| compound | symmetry | case | method | remark | result |
|---|---|---|---|---|---|
| Ga4AlN2Sb3 | R3m | - | r²SCAN+D4 | - | formation energy 0.05 eV per atom |
| ThBi | Imma, orthorhombic | - | HSEsol+SOC | - | calculated band-gap energy 0.00 eV |
| Mo₂AsP | Pmm2, orthorhombic | - | DFT (r2SCAN) | - | mean atomic volume 15.3 A^3/atom |
| Fe₄CoMn₃B₄ | Amm2, orthorhombic | - | DFT (r2SCAN) | - | formation energy -0.23 eV per atom |
| TaMoAsP | Imm2 | +1.5% uniaxial strain along [100] | DFT (r2SCAN) | - | longest Ta bond length in the first coordination shell 2.621 Å; strain averaged over the two transverse directions -0.429 % |
| Mg₂CdZnS₄ | P3m1, trigonal | -1.2% biaxial strain in the (0001) plane | MACE-MPA-0 (machine-learned potential) | - | mean atomic volume 22.9 A^3/atom |
| Au₆NiBi | P4/mmm, tetragonal | on the lattice of Pd6NiBi | PBEsol+DMFT | - | largest persistent d-electron local moment in the paramagnet 0.153 μB; largest equal-time local magnetic moment of any d shell 0.957 μB; QP mass enhancement 1.312 |
| MnFe2MgN | P4/mmm | -1% biaxial strain in the (001) plane | SOGGA | - | mean atomic volume 10.5 A^3/atom |
| Mg₄CdZnS₆ | P2/m, monoclinic | - | TASK | - | calculated minimum direct band gap 3.263 eV |
| RaAg2SiS4 | I222 | - | PET-MAD-S 1.6 (machine-learned potential) | doubtful: it relaxed to a cell whose proportions differ from the given one's by over 8% | bulk modulus B_0 49 GPa |
| Ti₂ZrMoSe₈ | C2/m, monoclinic | - | rVV10 | - | net spin moment 0.14 μB per atom |
| Cs₂NiIClBr₂ | Pm, monoclinic | - | DFT (PBEsol) | - | Hill-averaged shear modulus G_H 5.87 GPa; Hill-averaged Young's modulus 14.63 GPa; isotropic Poisson ratio (VRH) 0.245; polycrystalline P-wave velocity 2.132 km/s; transverse sound velocity v_t of the polycrystalline aggregate 1.239 km/s |
| CuRu₄Ni₃ | P2/m, monoclinic | - | DFT (r2SCAN) | - | Hill-averaged shear modulus G_H 120.3 GPa; Hill-averaged Young's modulus 312.7 GPa; isotropic Poisson ratio (VRH) 0.300; polycrystalline P-wave velocity 6.228 km/s; transverse sound velocity v_t of the polycrystalline aggregate 3.329 km/s; θ_D from elastic constants 479.4 K |
| Pd₃Ni₅ | P4/mmm, tetragonal | - | BEEF-vdW | - | mean atomic volume 12.9 A^3/atom |
| V₅Ta | P-62m, hexagonal | - | SevenNet-0 (machine-learned potential) | - | formation energy 0.11 eV per atom |
| C₂MgN₂Se₂ | P2₁/c, monoclinic | - | HSE06+D3(BJ) | - | formation energy -0.03 eV per atom |